Calculated properties

SnSi₅Ge₆ [P3m1, #156], neutral point defect V_Ge (site 5 of 6), 48-atom cell / B3LYP (remark: doubtful: the moment doesn't fit the electron count, so bands are partly filled on this k-mesh) / calculated energy gap between occupied and unoccupied states: 0.000 eV / net spin magnetisation per cell: 0.983 Bohr magnetons / largest local spin magnetic moment μ_spin: 0.118 Bohr magnetons